Compound	Symmetry	Theory	Bulk modulus [GPa]
LuYO3	P3m1	PBEsol	159